formula & case & theory & remark & result \\
\hline
otherwise adsorbate-free Si(001)-(2×1) & reaction AsH* → As* + H* (decomposition of an adsorbed fragment; the group's H moves to a surface Si atom that is two bonds from its site) bridging the two atoms of one dimer (Si and Si), 2.36 nm² cell & RPBE//r2SCAN+rVV10 & r2SCAN+rVV10 missed its lab check on barriers; a spin crossing wasn't calculated; the path was followed in a higher electronic state & activation barrier 0.73 eV \\
SiOCH model surface of methylated a-SiO$_2$ (2.8 Si-CH$_3$/nm², 1.4 OH/nm²) & reaction O-H* + Mo(NtBu)2(NMe2)2 → O-Mo(NtBu)2(NMe2)* + HNMe2 (Mo(NtBu)2(NMe2)2 = bis(tert-butylimido)bis(dimethylamido)molybdenum), 1.45 nm² cell & optB88-vdW//r2SCAN+rVV10 & r2SCAN+rVV10 missed its lab check on barriers; one patch of a glass that a learned potential made; the slab may have a lower form & activation energy from the adsorbed state 0.22 eV; energy of the transition state with respect to the separated reactants -1.11 eV \\
amorphous HfO2 with 6.7 OH per nm² & reaction OH* + BuNH2 → C4H10N* + H2O (BuNH2 = butylamine), 1.19 nm² cell & ωB97M-V//r2SCAN+rVV10 & r2SCAN+rVV10 missed its lab check on barriers; one patch of a glass that a learned potential made & activation energy from the adsorbed state 1.41 eV; energy of the transition state with respect to the separated reactants -0.16 eV \\
clean Si(001)-2×1, with its top two layers of Ge & reaction SiH4(g) → SiH3* + H* (dissociative adsorption) at the two atoms of one dimer (bare Ge and bare Ge), 2.36 nm² cell & rev-vdW-DF2//r2SCAN+rVV10 & r2SCAN+rVV10 missed its lab check on barriers & activation barrier relative to the adsorbed state 0.76 eV; E$_{TS}$ − E(separated reactants) 0.48 eV; backward reaction barrier 1.64 eV; ΔE‡_overall, largest rise from any state to a subsequent one 0.76 eV \\
RuAl(110) with 1.0 fluorine atoms per square nanometre on the terrace & etch step *AlF + *F → AlF2(g) (the Al is an adatom, and takes F from the terrace), 1.00 nm² cell & rev-vdW-DF2//r2SCAN+rVV10 & not checked against measurements; its electronic state is in doubt; r2SCAN+rVV10's magnetism here may be an artefact & activation barrier 0.00 eV; E$_a$,rev (from the adsorbed products) 0.46 eV \\
clean (100) surface of TiN & reaction APTES → C9H22NO3Si* + H* (by C-H scission, with the H going to the surface's N; APTES = (3-aminopropyl)triethoxysilane), 1.16 nm² cell & rev-vdW-DF2//r2SCAN+rVV10 & r2SCAN+rVV10 missed its lab check on barriers; crowded by its periodic images & activation energy from the adsorbed state 1.30 eV; energy of the transition state with respect to the separated reactants -1.22 eV \\
Cu2O(100) with 5.6 bridging OH per nm² (a model of copper's native oxide) & reaction Mo(C6H6)2 → Mo(C6H6)* + C6H6, 1.43 nm² cell & HSE06-D3(BJ)//r2SCAN+rVV10 & r2SCAN+rVV10 missed its lab check on barriers; a higher saddle may lie on the way; a lower path may exist; an unconfirmed saddle; its electronic state is in doubt & activation energy from the adsorbed state 1.81 eV \\
OH-terminated a-MoO$_3$ (4.1 OH/nm²) as a model for molybdenum native oxide & reaction O-H* + RuO4 → O* and (RuO4·H)*, 1.46 nm² cell & r2SCAN+rVV10 & this method missed its lab check on barriers; a lower path may exist; one patch of a glass that a learned potential made & activation energy from the adsorbed state 1.12 eV; energy of the transition state with respect to the separated reactants 0.53 eV \\
otherwise clean Ge(001)-2×1 & reaction PH2* → PH* + H* (decomposition of an adsorbed fragment; the group's H moves to a surface Ge atom that is two bonds from its site, and its P atom bonds to a surface Ge atom that is two bonds from its site) at the two atoms of one dimer (Ge-PH2 and Ge-H), 2.56 nm² cell & rev-vdW-DF2//r2SCAN+rVV10 & r2SCAN+rVV10 missed its lab check on barriers; a bare dimer is flat rather than buckled in some state; a spin crossing wasn't calculated & activation barrier 1.36 eV; backward reaction barrier 0.63 eV \\
vitreous InGaZnO$_4$ & reaction Zn-O + H2O → Zn-OH + H-O of one molecule with one Zn-O bond, at one 1.89 Å bond picked as typical, with the attacked Zn bonded to 4 O, and the leaving O to 2 Ga and 1 Zn at angles of 114° and 128° to the bond & r2SCAN+rVV10 & barely checked against measurements; a learned potential made the glass; other bonds change too; probably about 0.2 eV too low, to judge by coupled cluster on molecules; the search is unsure in glasses with a metal; includes the molecule's move from another atom, where it may react more easily; the attacked bond doesn't fully break & activation energy relative to the molecule's lowest-energy state next to the bond 1.25 eV \\
vitreous Ta$_2$O$_5$ & reaction Ta-O + HF → Ta-F + H-O of one molecule with one Ta-O bond, at the bond with the lowest transition state found & PBE0-D3(BJ) on r2SCAN+rVV10 geometries & barely checked against measurements; a learned potential made the glass; probably about 0.2 eV too low, to judge by coupled cluster on molecules; the search is unsure in glasses with a metal; the molecule may have easier ways to react; the attacked bond doesn't fully break; includes the molecule's move from another atom, where it may react more easily & activation energy relative to the molecule's lowest-energy state next to the bond 0.04 eV \\
amorphous Al$_2$O$_3$ with an OH coverage of 7.2 nm⁻² & etch step *Al + *OH + HF(g) + H2O(g) → *Al-F + H2O(g) + H2O(g) (HF turning OH into H2O, with H2O as the proton's relay), 1.11 nm² cell & rev-vdW-DF2//r2SCAN+rVV10 & not checked against measurements; a lower path may exist; one patch of a glass that a learned potential made; the surface is metastable, as it has a lower form & activation barrier relative to the adsorbed state 0.51 eV; E$_{TS}$ − E$_{separated}$ reactants -1.00 eV; E$_a$,rev (from the adsorbed products) 0.42 eV \\
clean Mo(110) surface & reaction Hacac → C5H7O2* + H* (by C-H scission; Hacac = acetylacetone (enol)), 1.12 nm² cell & RPBE//r2SCAN+rVV10 & r2SCAN+rVV10 missed its lab check on barriers & activation energy from the adsorbed state 0.22 eV; energy of the transition state with respect to the separated reactants -0.39 eV \\
clean Ru(0001) surface & reaction MoCl5 → MoCl4* + Cl*, 1.01 nm² cell & optB88-vdW//r2SCAN+rVV10 & r2SCAN+rVV10 missed its lab check on barriers & activation energy from the adsorbed state 0.14 eV; energy of the transition state with respect to the separated reactants -4.96 eV \\
4H-SiC(0001), with one H on each top Si atom & etch step (*C)3SiH + HF(g) → (*C)3SiF + H2(g) (HF replacing H), 0.98 nm² cell & r2SCAN+rVV10 & this method missed its lab check on barriers; on the hexagonally stacked one of this polytype's two terraces & activation barrier relative to the adsorbed reactants 1.47 eV; energy of the transition state with respect to the infinitely separated reactants 1.35 eV; reverse barrier height measured from the adsorbed product state 2.76 eV \\
amorphous Si3N4 with 4.3 NH2 and 4.3 NH per nm² & reaction NH2* + EtSH → SEt* + NH3 (EtSH = ethanethiol), 1.16 nm² cell & ωB97M-V//r2SCAN+rVV10 & r2SCAN+rVV10 missed its lab check on barriers; its edge-sharing tetrahedra may be unusually reactive; one patch of a glass that a learned potential made; the slab has a lower form & activation energy from the adsorbed state 1.12 eV; energy of the transition state with respect to the separated reactants 0.48 eV \\